First-principles data

GGA-PBEsol predicts that InGa3Al3Sb7 (space group R3m) has an E$_{form}$ of -0.10 eV per atom.
DFT-LDA gives ZrNbGaC (space group P-6m2) an E$_{form}$ of -0.73 eV per atom.
HSE gives Zr5Sn (space group Cmmm) an E$_{form}$ of -0.25 eV per atom.
DFT-LDA predicts that TlInRuH$_6$ (space group P312, no. 149) has an E$_{form}$ of -0.12 eV per atom.
GAM predicts that Si2Ge3C (space group Cm) has an E$_{form}$ of 0.35 eV per atom.
DFT-LDA predicts that TaW$_2$MoSi$_8$ (space group Cmmm, no. 65) has an E$_{form}$ of -0.49 eV per atom.
mBEEF predicts that B$_5$N$_3$Sb$_2$ (space group Imm2, no. 44) has an E$_{form}$ of 0.00 eV per atom.
vdW-DF2 predicts that Sr$_2$TiNbO$_6$ (space group I4/m, no. 87) (remark: doubtful: it includes the strain energy of another functional's geometry) has an E$_{form}$ of -3.38 eV per atom.
SG4 predicts that AcLaTl2Se4 (space group P2/m) has an E$_{form}$ of -1.35 eV per atom.
HSE gives InAl$_3$As$_4$ (space group P3m1, no. 156) an E$_{form}$ of -0.53 eV per atom.
SCAN predicts that Sc$_2$ZnAl$_3$ (space group R$\bar{3}$m, no. 166) (remark: doubtful: it includes the strain energy of another functional's geometry) has an E$_{form}$ of -0.53 eV per atom.
HSE predicts that Hf$_2$Zr$_2$O (space group P4/mmm, no. 123) has an E$_{form}$ of -1.10 eV per atom.
PET-MAD-S 1.6 (machine-learned potential) gives WMoCSi (space group Pmm2, no. 25) an E$_{form}$ of 0.01 eV per atom.
BLYP gives Mg$_4$ZnO$_5$ (space group R$\bar{3}$m, no. 166) (remark: doubtful: it includes the strain energy of another functional's geometry) an E$_{form}$ of -2.55 eV per atom.
GGA-PBEsol gives CdHfZn (space group I4mm, no. 107) an E$_{form}$ of -0.11 eV per atom.
TPSS predicts that PbS$_2$ (lead(IV) sulfide) (space group I4/mcm, no. 140) has an E$_{form}$ of -0.35 eV per atom.